Computed values

CsInHf2O6 [P4/mmm] by GGA-PBE -> cell parameter a 4.176 Å, c lattice constant 8.183 Å, volumetric mass density 8.151 g/cm³, average nearest-neighbor distance ⟨dNN⟩ 2.213 Å, distance from oxygen to the closest atom in its first coordination shell 1.981 Å, maximum first-shell bond length around oxygen 2.111 Å
β-Y2Si2O7 by GGA-PBE -> distance from yttrium to the closest atom in its first coordination shell 2.256 Å, maximum first-shell bond length around yttrium 2.331 Å
LuNiP [F-43m] by r2SCAN meta-GGA -> conduction-band effective mass 0.63 m_0
ZrNi [P4/nmm], at 7.5 GPa by DFT-LDA -> density of states within about 0.2 eV of the Fermi energy 0.983 states/eV per atom, mean carrier speed at the Fermi energy 3.077 10⁵ m/s
SnSSe [Cm], +0.8% biaxial strain in the (001) plane by PBE+D3(BJ) -> harmonic mean of the directional hole effective masses 0.653 m_0, strain energy per atom 1.181 meV per atom, ⟨σ∥⟩ (tension positive) 0.985 GPa
Pb3Sn2S4Se [Cm] by r2SCAN meta-GGA (remark: doubtful: it includes the strain energy of another functional's geometry) -> E_form -0.56 eV atom⁻¹
PtPdSe4 [P2_1/c] by rev-vdW-DF2 -> cell parameter a 5.787 Å, lattice constant b 5.924 Å, c lattice constant 7.803 Å, volumetric mass density 7.666 g/cm³, average nearest-neighbor distance ⟨dNN⟩ 2.448 Å, β (conventional cell) 90.57 degrees
ZrSSe, 2D sheet by GFN1-xTB (tight binding) -> mean 2D Young's modulus 45.19 N/m